Simulation summary

barium yttrium nickel oxide (BaY₂NiO₅) (P4/mbm, #127) | HSE06 hybrid DFT | HSE06 bulk modulus 154 GPa | modulus of rigidity from HSE06 84 GPa | E (HSE06) 212 GPa
4H-SiC:Al,Ge ([Al] = 10^19.6 cm⁻³, [Ge] = 10^19.8 cm⁻³, growth temperature 1750 °C, anion share 1) | HSE06 defect energies in mass action | log₁₀ of the hole density in cm⁻³ 18.42 | thermodynamic supersaturation -0.0927 eV